DFT results

Al(001) on TiO2(101) (rutile structure)
functional: r2SCAN+rVV10
equilibrium interface separation deq: 1.25 Å

monoclinic Y₂GeO₅(10-1)/tetragonal HgCdTe₂(001) [zincblende (100)] heterostructure
functional: r2SCAN+rVV10 with HSE06 band edges
VBM of Y₂GeO₅ relative to HgCdTe₂: -2.47 eV
CBM of Y₂GeO₅ relative to HgCdTe₂: 2.96 eV

Fm-3m NdN(100) on P-3m1 SrMg2As2(0001)
functional: r2SCAN+rVV10
separation work: 1.38 J m⁻²
d_min (film–substrate): 2.08 Å
interface dipole potential step ΔV: -1.03 eV

cubic Si(100)/zircon-type NbBO₄(110) heterostructure
functional: r2SCAN+rVV10 with HSE06 band edges
VBM of Si relative to NbBO₄: 3.31 eV
CBM of Si relative to NbBO₄: 0.12 eV

tetragonal TaO₂(110) grown on cubic LaAlO₃(110)
functional: r2SCAN+rVV10
remark: this method failed a lab check: work of separation
separation work: 2.01 J m⁻²

C₄₉-TiSi₂/Si(001), with O segregated at the interface
functional: r²SCAN
interface energy: 0.64 J m⁻²

tetragonal Na₂HgO₂(110) grown on cubic InP(110)
functional: r2SCAN+rVV10
separation work: 0.56 J m⁻²
d_min (film–substrate): 2.20 Å
interface dipole potential step ΔV: -2.32 eV

interface between Pd(001) and La₂SiO₅(−101)
functional: r2SCAN+rVV10 with HSE06 band edges
Schottky barrier Φn: 3.33 eV

interface between Cu₃Au(111) and LaInO₃(010)
functional: r2SCAN+rVV10
equilibrium interface separation deq: 1.74 Å

crystalline MoTc/amorphous HfSiO₄ stack
functional: r²SCAN
remark: a learned potential made the glass
Φm,vac (separated metal slab): 4.653 eV
unrelaxed W_sep: 1.481 J m⁻²

Al₃Mo/amorphous ZrO₂ stack
functional: r2SCAN with HSE06 band edges
remark: a learned potential made the glass; doubtful
Schottky barrier Φp: 4.17 eV

tetragonal CrO₂(100) grown on triclinic HfZrO₄(110) [baddeleyite (110)]
functional: r2SCAN+rVV10
remark: this method failed a lab check: work of separation
separation work: 1.03 J m⁻²

amorphous B₀.₈Hf₀.₂O₁.₆ on a ML MoTe₂ substrate
functional: r2SCAN with hybrid band edges
remark: a learned potential made the glass; this method failed its lab check
CBM of B₀.₈Hf₀.₂O₁.₆ relative to MoTe₂: 2.678 eV
VBM of MoTe₂ relative to B₀.₈Hf₀.₂O₁.₆: 4.985 eV

Al in place of Si at the interface of NiSi(100) on Si(111), 1.3×10¹⁴ per cm²
functional: HSE
remark: an idealized interface; the same calculation in r2SCAN failed its lab check
electron barrier change due to interface doping, ΦBn(doped) − ΦBn(clean): 0.02 eV

In/InAlP₂(001)
functional: r²SCAN
interface energy: 0.41 J m⁻²

tetragonal Nd₂O₂Te(101) grown on orthorhombic Pb₃O₄(110)
functional: r2SCAN+rVV10
separation work: 0.76 J m⁻²
d_min (film–substrate): 2.42 Å
interface dipole potential step ΔV: -0.93 eV

LaGa₂/InGaAs₂(110)
functional: r2SCAN with HSE06 band edges
remark: this method failed its lab check
Schottky barrier Φn: -0.18 eV
Schottky barrier Φp: 0.69 eV

hexagonal CdS(11-20)/tetragonal CuAlS₂(110) heterostructure
functional: r2SCAN+rVV10 with HSE06 band edges
VBM of CdS relative to CuAlS₂: -0.83 eV
CBM of CdS relative to CuAlS₂: -1.78 eV

P31c Si3N4(10-10) on Fddd RuGa2(111)
functional: r2SCAN+rVV10 with HSE06 band edges
VBM of Si₃N₄ relative to RuGa₂: -2.58 eV
CBM of Si₃N₄ relative to RuGa₂: 2.97 eV

crystalline HfN/amorphous ZrO₂ stack, with 4.5 interfacial O atoms per nm²
functional: r²SCAN
remark: a learned potential made the glass; this method failed its lab check
EWF: 3.615 eV

β′-TaRu(110) grown on orthorhombic PtF₄(110)
functional: r2SCAN+rVV10
remark: this method failed a lab check: work of separation
separation work: 5.05 J m⁻²

cubic BeSe(110) grown on Ruddlesden-Popper Ca₃Ti₂O₇(100)
functional: r2SCAN+rVV10
separation work: 1.00 J m⁻²
d_min (film–substrate): 1.55 Å
interface dipole potential step ΔV: 3.24 eV

amorphous Mg0.5Si0.5O1.29N0.14 on 4H-SiC
functional: r²SCAN
remark: a learned potential made the glass
dielectric layer mass density: 2.527 g cm⁻³
ε∞ of the gate dielectric: 2.503

Pm-3m SrHg(100) on Pbcn CaB2O4(101)
functional: r2SCAN+rVV10
remark: this method failed a lab check: work of separation
separation work: 0.65 J m⁻²

GaAs₁₋ₓSbₓ (x = 0.875)/InₓGa₁₋ₓSb (x = 0.25), strained to GaSb (001)
functional: HSE06 with spin–orbit coupling
CBM of In₀.₂₅Ga₀.₇₅Sb relative to GaAs₀.₁₂₅Sb₀.₈₇₅: 0.056 eV
VBM of GaAs₀.₁₂₅Sb₀.₈₇₅ relative to In₀.₂₅Ga₀.₇₅Sb: -0.094 eV
calculated energy gap of GaAs₀.₁₂₅Sb₀.₈₇₅: 0.438 eV
calculated energy gap of In₀.₂₅Ga₀.₇₅Sb: 0.400 eV

CoSi2 on AlP(110)
functional: r²SCAN
interface energy: 1.51 J m⁻²

body-centered tetragonal In(101) grown on rhombohedral Zr₃O(0001)
functional: r2SCAN+rVV10
separation work: 3.11 J m⁻²
d_min (film–substrate): 3.11 Å
junction contact potential: -0.41 eV

PdTe2 on Ge(001)
functional: r2SCAN with HSE06 band edges
remark: this method failed its lab check
Schottky barrier Φn: 0.49 eV
Schottky barrier Φp: 0.17 eV

tetragonal ZrO₂(001) grown on bcc Ta(100)
functional: r2SCAN+rVV10
remark: an idealized interface; this method failed its lab check
ion-clamped inverse interfacial capacitance Ci⁻¹: -2.3 m²/F
clamped-ion equivalent oxide thickness change ΔEOT: -0.8 Å

tetragonal Mn₂Au(103) grown on chalcopyrite ZnSnSb₂(100)
functional: r2SCAN+rVV10
d_min (film–substrate): 2.55 Å
interface dipole potential step ΔV: 0.07 eV

HfSSe/HfS₂ heterobilayer
functional: HSE06 with r2SCAN's spin-orbit shift
calculated energy gap of HfS₂: 2.007 eV
calculated energy gap of HfSSe: 1.411 eV

MoB/Cd₂SeTe(110)
functional: r2SCAN with HSE06 band edges
remark: this method failed its lab check
Schottky barrier Φn: 0.20 eV
Schottky barrier Φp: 0.90 eV